Calculated properties

Ga3Se4 (P2/m) by r2SCAN+rVV10 → net magnetic moment 0.00 μB/atom
Sc3AsO6 (P3) by r2SCAN+rVV10 → net magnetic moment 0.00 μB/atom
ScMgPS (Pnma) by r2SCAN+rVV10 → net magnetic moment 0.00 μB/atom
BNO4 (P21) by r2SCAN+rVV10 → net magnetic moment 0.00 μB/atom
BiPaO4 (I41/amd) by HSE → net magnetic moment 0.00 μB/atom
AlSbF8 (C2/c) by r²SCAN → net magnetic moment 0.00 μB/atom
DyVO4 (Pbcn) by r²SCAN (remark: 4f moments left out) → net magnetic moment 0.00 μB/atom
Li2Ag5F12 (P-1) by r²SCAN → net magnetic moment 0.00 μB/atom
Zn2CrN3 (Cmc21) by r²SCAN → net magnetic moment 0.17 μB/atom
Ba3NiTe4 (P21/c) by r²SCAN → net magnetic moment 0.00 μB/atom
YNiSn3 (Pbcm) by r²SCAN → net magnetic moment 0.00 μB/atom
PNO5 (P212121) by r2SCAN+rVV10 → net magnetic moment 0.00 μB/atom
TeSe2 (P3m1) by r2SCAN+D4 → net magnetic moment 0.00 μB/atom
BaRuI6 (P-1) by r2SCAN+rVV10 → net magnetic moment 0.00 μB/atom
BeMoSiO6 (P1) by r²SCAN → net magnetic moment 0.00 μB/atom
AgBBr4 (I-4) by r²SCAN → net magnetic moment 0.00 μB/atom
K2Gd3YCl8 (P-1) by r²SCAN → net magnetic moment 0.00 μB/atom
Pt4Ge (P4/nmm) by r²SCAN → net magnetic moment 0.00 μB/atom
AlB (P-3m1) by r²SCAN → net magnetic moment 0.00 μB/atom
Mn4Si2B (I4/mmm) by r²SCAN → net magnetic moment 0.00 μB/atom
GeNbO3F (P21/c) by HSE → net magnetic moment 0.00 μB/atom
TeF4 (P41) by r2SCAN+rVV10 → net magnetic moment 0.00 μB/atom
PtSiO4 (P21/c) by r²SCAN → net magnetic moment 0.00 μB/atom
SrTa2H7 (Fd-3m) by r²SCAN → net magnetic moment 0.00 μB/atom
Ca2AgAuAs2 (Pmmn) by r²SCAN → net magnetic moment 0.00 μB/atom
Co3Ni20B6 (Fm-3m) by r²SCAN → net magnetic moment 0.00 μB/atom
Co2HfSnO6 (Pc) by r2SCAN+U+rVV10 → net magnetic moment 0.00 μB/atom
NiGaO3 (P21/c) by r2SCAN+U → net magnetic moment 0.20 μB/atom
MnRuGa6 (Cmmm) by r²SCAN → net magnetic moment 0.00 μB/atom
CoRh2Se4 (Fd-3m) by r²SCAN → net magnetic moment 0.00 μB/atom
Ti2V3P5 (P63/mmc) by r2SCAN+rVV10 → net magnetic moment 0.00 μB/atom
CaZn2O3 (Cmc21) by r²SCAN → net magnetic moment 0.00 μB/atom